tetragonal TaSi in I4$_1$md, #109 / LDA / electronic DOS in a window of about ±0.2 eV centered on the Fermi energy 0.813 states/eV per atom / average electron speed at the Fermi level 2.473 10⁵ m/s